DFT results

Formula & Space group & Case & Method & Remark & Energy relative to the R3m order with 0% unlike pairs [meV/atom] \\
\hline
Cd1 Hg2 Se5 Zn2 & R3m & R3m ordered phase, 12% dissimilar pairs & DFT (LDA) & doubtful: it includes the strain energy of another functional's geometry & -0.082 \\